DFT results

crystal; theory; remark; work function of the separated electrode [eV]; unrelaxed interfacial separation energy per unit area [J/m²]
crystalline Ir3Ta on amorphous HfO2 with 2 O/nm² between them; r2SCAN; a learned potential made the glass; 5.186; 2.935